DFT results

Crystal  Space group  System  Method  Remark  Result  expt.
Sr4RuO6  No. 167  -  r2SCANh  -  calculated least direct gap 1.53 eV; calculated band gap with spin-orbit coupling 1.45 eV; density 5.62 g/cm³; energy above competing phases -11 meV/atom  -
rock salt tin(II) telluride  -  -  DFT-HSE06  -  calculated least direct gap 0.17 eV  band gap = 0.18 eV (NaCl type, at L)
LiHfPd  P4/nmm  interstitial H  DFT-r2SCAN  -  binding energy of one added H atom 0.91 eV; volume that one added H atom takes up 2.1 Å³; change of the cell's net moment with one H atom added 0.00 μB  -
SrAl3  No. 194  N_i defect  DFT-r2SCAN  sensitive to the k-mesh  binding energy of one added N atom 1.57 eV  -
CrIrWO6  No. 102  (110) facet, on: cation  r2SCAN+U  -  adsorption energy of NH3 on a metal or metalloid ion -2.33 eV  -
Dy(CN2)F  Cmcm  B on C's site  derived from HSE06, and from the study of a defect (r2SCAN, against HSE06's band edges, with one trapped carrier's self-interaction removed)  4f levels left out  distance of the dopant's acceptor level from the nearer band edge 0.87 eV  -
CoTe3  No. 10  -  r2SCAN+rVV10  -  bulk modulus 48 GPa  -
Ba3YBi3  No. 64  -  r2SCAN+rVV10  -  volume 44.3 Å³ per atom  -
AgAu2TaTe4  P3m1  (10-10) surface  r2SCAN+rVV10  perhaps lowered by a distortion  surface energy 0.33 J/m²  -
HfIrSi  No. 62  -  DFT-r2SCAN  -  root-mean-square Fermi velocity 2.85 10⁵ m/s; plasma frequency along a 2.50 eV; plasma frequency along b 2.77 eV; plasma frequency along c 3.11 eV  -
Li3PoF  Pm-3m  -  DFT-HSE06  -  calculated band gap 3.15 eV  -
In8Ge7O24(CO4)  No. 8  spin polarization neglected  DFT-r2SCAN  -  volume 12.5 Å³ per atom  -
Cs2RbLuH6  No. 225  gap: HSE06, wavelength: 589, thickness: 500  r2SCAN with independent particles and HSE06's gap  -  spread of the onset of absorption between polarisations 0.00 eV; absorption coefficient at 589 nm 0.00 per μm; limiting solar efficiency of a film 500 nm thick 0.0 %; electronic permittivity by independent particles 2.92; Abbe number 19.3  -
K12Zn5GeS12  No. 1  -  DFT-r2SCAN  -  hole self-trapping energy 0.88 eV; depth of the self-trapped hole's level 1.83 eV  -
K3AgHgSb2  No. 7  -  DFT-r2SCAN  -  calculated least direct gap 1.08 eV  -
Cs4NaSnWO3F9  No. 156  -  DFT-r2SCAN  -  net magnetic moment 0.00 μB per atom  -
full-Heusler Pd2HfSn  -  -  DFT-PBEsol  -  volume 17.3 Å³ per atom  -
Lu4MgAl6O16  No. 12  -  DFT-r2SCAN  -  bulk modulus 145 GPa  -
Na2AuAs  No. 63  -  DFT-r2SCAN  -  electronic permittivity by r2SCAN 13.19  -
CoZr4(AsO4)6  No. 148  -  r2SCAN+U  -  formation energy -2.25 eV per atom  -
sodium molybdate (Na2MoO4)  No. 227  -  DFT-HSE06  -  calculated least direct gap 6.01 eV; calculated band gap with spin-orbit coupling 5.98 eV  optical gap = 4.57 eV (absorption edge from [F(R)hv]^2 plot, UV-Vis diffuse reflectance)
NaMg2AlTe4  No. 7  -  the study of doping limits (r2SCAN+rVV10, against HSE06's band edges)  -  p-type doping limit above the valence-band top 1.06 eV; n-type doping limit below the conduction-band bottom 0.78 eV; lower doping limit 0.78 eV  -
Bi4Se5S  C2/m  -  r2SCAN+rVV10  -  volume 29.7 Å³ per atom  -
BaPd3Si  No. 74  (011) facet  RPA, on RPBE's structures  -  adsorption energy of H in the RPA -0.90 eV; adsorption energy of CO in the RPA -1.42 eV; adsorption energy of H less that of CO in the RPA 0.52 eV  -